Calculated properties

α-aluminum oxide, Tc-on-Al substitution, total spin moment of 1 μB in the +3 charge state and 2 μB in the +2 charge state / HISS (remark: such values missed their lab check) / emission width at 0 K (electron capture at charge +3) 0.74 eV
Ga2O3 in the amorphous state, Ga atom (bonded to 4 O; 3.86 Å from the defect) at an O vacancy (charge 0; the missing O was bonded to 3 Ga; nearest metals Ga at 1.4 Å, Ga at 1.5 Å, Ga at 2.3 Å, Ga at 3.3 Å and Ga at 3.3 Å) / r²SCAN (remark: not checked against measurements; a learned potential made the glass; with the core hole its sign may differ) / initial-state Ga 1s binding-energy shift (relative to its element's mean in the defect-free film) 0.36 eV / initial-state Ga 1s binding-energy shift (relative to the same atom without the defect) 0.22 eV
surface reaction MoOCl4_ad → MoCl4_ad + O_ad on Si-terminated MoSi2(112) (tetragonal phase) in the presence of 6.5 coadsorbed Cl per nm², cell cross-section 1.24 nm^2 / harmonic transition-state theory on r2SCAN+rVV10//rev-vdW-DF2 (remark: the same calculation in rev-vdW-DF2 missed its lab check on clean surfaces' barriers; the surface itself rearranges; the layer rearranges into a higher form than its reference, and a lower one may exist; an adsorbed state may be short-lived; may include a further rebuilding of the surface; the barrier may be far too high, as the top wasn't joined to the reactant; no saddle, as the path falls straight to the products; may be too fast, as any rise to the separated fragments isn't counted) / log10 of the forward rate constant in s⁻¹ (200 °C) 7.3 / log10 of the forward rate constant in s⁻¹ (300 °C) 7.9 / log10 of the forward rate constant in s⁻¹ (400 °C) 8.3
wurtzite GaN in P63mc, O on N's site next to a vacancy of N, net spin 0 μB at charge +2 and 1 μB at charge +1, in a metastable form at charge +2 / r²SCAN (remark: the pair isn't bound at some charges) / mass-weighted displacement ΔQ between the charge states (+2/+1) 2.81 amu^½ Å / largest displacement of an atom between the charge states (+2/+1) 0.18 Å